Simulation summary

Be2SrN2 (I4/mcm, #140) by HSE → calculated least direct gap 3.25 eV, calculated band gap with spin-orbit coupling 3.13 eV
discandium carbide (Sc2C) (P-3m1, #164), (01-12) slab by r²SCAN+rVV10 → surface energy 1.41 J/m2
Cd2Si2As3P (C2, #5) by r²SCAN+rVV10 → energy of formation -0.21 eV/atom
Sc2Si3O9 (P6_3/mcm, #193) by r²SCAN → static permittivity 10.0
zinc-blende cadmium telluride (F-43m, #216) by an optimally tuned hybrid (PBE-based) → tuned share of exact exchange at short range 31.8 %, spread of the Wannier function that it's tuned on 3.55 Å²
(103) Ni2LuSi2 surface (I4/mmm, #139), spin-unpolarized by r²SCAN → work function 4.31 eV
NbTa2In2S6 (R32, #155) by r²SCAN+rVV10 → elongation of the equilibrium shape 1, flatness of the equilibrium shape 4.145, share of the equilibrium shape on its main form of face 67 %, mean surface energy of the equilibrium shape 0.47 J/m², formation energy of a 5 nm particle -0.974 eV per atom, sphericity of the equilibrium shape 0.67
Zr2Te3 (C2/m, #12) by r²SCAN+rVV10 → bulk modulus 56 GPa
(101) Nb3Sc2Ge3 surface (Amm2, #38) by r²SCAN → surface energy 1.87 J/m2
TcMn31N32 (I4/mmm, #139) by r²SCAN → largest atomic moment 3.44 μB, magnetisation 0.03 T, size of the spin polarisation at Fermi level 3 %, lead of parallel spins over the best other order -115.5 meV per magnetic atom
CuHf2S4 (Fd-3m) by r²SCAN+rVV10 → shear modulus 37 GPa, Young's modulus 98 GPa
spinel CdIn2O4 (Fd-3m) by HSE → energy of formation -1.50 eV/atom